First-principles data

C10H5FN2 (space group P-1) by HSE06+D3(BJ) → theoretical Eg 3.23 eV
Cd2HgS2Te (space group Cm) by GGA-PBEsol → bulk modulus 53 GPa
ordered CsSrP0.5As0.5 (space group P4mm) by MACE-MPA-0 (machine-learned potential) → volume 39.5 A^3/atom
HgGeTe (space group Pmn21) by GGA-PBEsol → density 7.808 g/cm3, mean nearest-neighbour (NN) spacing 2.833 Å, lattice constant a 4.117 Å, cell length b 7.014 Å, c lattice constant 5.905 Å, mean bond length between the Te site and its 3 nearest neighbours 2.802 Å
Ga2Al2BSb5 (space group R3m) by HLE17 → theoretical Eg 0.00 eV
Co7Mn (space group Fm-3m), at p = 9 GPa by GGA-PBEsol → volume 10.0 A^3/atom
S6Se4Sn4Ta (space group P3m1) by LDA → theoretical Eg 0.00 eV
C2H6Cl5TaTe (space group Cmc2_1), at p = 1 GPa by rVV10 → directionally averaged hole effective mass (harmonic mean) 1.368 m0
Mo3TaW (space group Cm), biaxially strained by -2.4% in the (001) plane by MACE-MPA-0 (machine-learned potential) → energy relative to the unstrained structure 25.75 meV atom⁻¹, mean in-plane stress σ∥ (positive = tensile) -11.01 GPa
In3GaAs2Sb2 (space group Pmm2) by GGA-PBEsol → volume 29.7 A^3/atom
BiIn2S (space group P4/mmm) by HSE → theoretical Eg 0.00 eV
Mn3Nb2Pt (space group P6_3/mmc) by r²SCAN → lattice constant a 4.786 Å, c lattice constant 8.298 Å, density 11.01 g/cm3, mean nearest-neighbour (NN) spacing 2.471 Å
Pb2Cd2SeTe3 (space group Pmm2) by TASK → theoretical minimum direct energy gap 1.361 eV
S2Sn, 2D sheet, isotropic in-plane strain of +3% by GGA-PBEsol → electron affinity (EA) 5.37 eV
TaNb2MoS8 (space group P-6m2) by rev-vdW-DF2 → ΔHf -1.15 eV/atom
Sn3SiS4Se4 (space group P2/m), -0.75% biaxial strain in the (100) plane by r²SCAN+D3(BJ) → volume 23.5 A^3/atom